First-principles data

We ran r2SCAN+rVV10 on Cd(0001) on Al2O3(0001) (corundum structure) and found that its spacing is 2.28 Å. When NiAl (110) bonded to rock salt-structured NaCl (001) is calculated with r2SCAN+rVV10, the spacing is 3.43 Å. We ran r2SCAN+rVV10 on Ru(0001) on HfSiO4(101) (zircon structure) and found that its spacing is 2.23 Å. When NiAl (110) bonded to rhombohedral trifluoride-structured AlF₃ (011̄2) is calculated with r2SCAN+rVV10, the spacing is 2.04 Å. When Au (111) bonded to SiO₂ (100) (rutile type) is calculated with r2SCAN+rVV10, the spacing is 3.04 Å. When Ni (111) bonded to lithium niobate-structured LiNbO₃ (112̄0) is calculated with r2SCAN+rVV10, the spacing is 1.38 Å. We ran r2SCAN+rVV10 on Ir(111) on WO3(−101) (monoclinic tungsten trioxide structure) and found that its spacing is 2.00 Å. When Ag(001) on HfO2(111) (baddeleyite structure) is calculated with r2SCAN+rVV10, the spacing is 2.04 Å. We ran r2SCAN+rVV10 on Ag (001) bonded to B-type pentoxide-structured Nb₂O₅ (100) and found that its spacing is 2.16 Å. We ran r2SCAN+rVV10 on Ga (010) bonded to TaN (110) (rock salt type) and found that its spacing is 2.10 Å. We ran r2SCAN+rVV10 on Ag (001) bonded to rutile-structured ZnF₂ (110) and found that its spacing is 1.99 Å. When Mo (110) bonded to Al-terminated γ-LiAlO2-structured LiAlO₂ (101) is calculated with r2SCAN+rVV10, the spacing is 1.87 Å. We ran r2SCAN+rVV10 on Ta (110) bonded to TiO₂ (110) (rutile type) and found that its spacing is 1.32 Å. We ran r2SCAN+rVV10 on Re (0001) bonded to ZrO₂ (101) (tetragonal zirconia type) and found that its spacing is 1.64 Å. We ran r2SCAN+rVV10 on Au (001) bonded to ZrO₂ (100) (polar orthorhombic hafnia type) and found that its spacing is 2.23 Å. When Au (001) bonded to HfO₂ (110) (polar orthorhombic hafnia type) is calculated with r2SCAN+rVV10, the spacing is 2.30 Å.